{"formula": "CuGaCl4", "sg": "P222", "xc": "r²SCAN", "energy gain upon hole self-trapping [eV]": 0.50, "hole polaron level above the VBM [eV]": 0.98}
{"formula": "scheelite-type potassium pertechnetate", "xc": "r²SCAN", "energy gain upon hole self-trapping [eV]": 0.74, "hole polaron level above the VBM [eV]": 2.13}
{"formula": "LiInO2", "sg": "R-3m", "xc": "r²SCAN", "energy gain upon hole self-trapping [eV]": 0.54, "hole polaron level above the VBM [eV]": 1.74}
{"formula": "Sr2CuO2Br", "sg": "R-3m", "xc": "r²SCAN", "energy gain upon hole self-trapping [eV]": 0.50, "hole polaron level above the VBM [eV]": 1.09}